Calculated properties

1. triclinic AuF6Ge (P-1): r²SCAN+rVV10 ionization potential of the 2D sheet 8.55 eV, single-layer electron affinity 6.99 eV, layer thickness d (between outermost atomic centres) 2.52 Å, stacking period per layer in the parent crystal 4.01 Å, shortest interatomic distance between layers 2.69 Å
2. monoclinic Br6Pu2Sc (C2/m): r²SCAN+rVV10 ionization potential of the 2D sheet 4.09 eV, single-layer electron affinity 3.98 eV, monolayer total magnetic moment 13 μB per formula unit, layer thickness d (between outermost atomic centres) 4.18 Å, stacking period per layer in the parent crystal 6.83 Å, shortest interatomic distance between layers 3.78 Å
3. monoclinic Br3ISc2 (C2/m): r²SCAN+rVV10 ionization potential of the 2D sheet 4.11 eV, single-layer electron affinity 3.77 eV, monolayer total magnetic moment 0.00 μB per formula unit, layer thickness d (between outermost atomic centres) 3.80 Å, strain ε of the layer when freed from the bulk 0.0 %, stacking period per layer in the parent crystal 6.86 Å
4. trigonal H6Na2O6Ru (P-3): r²SCAN+rVV10 ionization potential of the 2D sheet 4.25 eV, single-layer electron affinity 3.18 eV, layer thickness d (between outermost atomic centres) 3.97 Å, stacking period per layer in the parent crystal 4.52 Å, shortest interatomic distance between layers 1.83 Å
5. orthorhombic Ge2Se2SnTe (Cmc2_1): r²SCAN+rVV10 ionization potential of the 2D sheet 4.79 eV, single-layer electron affinity 3.90 eV, layer thickness d (between outermost atomic centres) 5.74 Å, stacking period per layer in the parent crystal 8.81 Å, shortest interatomic distance between layers 2.98 Å
6. monoclinic IrO6Pt2 (C2/m): r²SCAN+rVV10 ionization potential of the 2D sheet 6.99 eV, single-layer electron affinity 6.49 eV, layer thickness d (between outermost atomic centres) 1.90 Å, stacking period per layer in the parent crystal 4.15 Å, shortest interatomic distance between layers 2.91 Å
7. Mg2SnBr6 (P-31m): r²SCAN+rVV10 ionization potential of the 2D sheet 6.53 eV, single-layer electron affinity 3.11 eV, layer thickness d (between outermost atomic centres) 3.09 Å, strain ε of the layer when freed from the bulk 0.0 %, stacking period per layer in the parent crystal 6.34 Å, shortest interatomic distance between layers 3.77 Å
8. rhombohedral Br8Cd3Sn (R-3m): r²SCAN+rVV10 ionization potential of the 2D sheet 6.30 eV, single-layer electron affinity 3.68 eV, layer thickness d (between outermost atomic centres) 3.22 Å, strain ε of the layer when freed from the bulk -0.2 %, stacking period per layer in the parent crystal 6.31 Å, shortest interatomic distance between layers 3.82 Å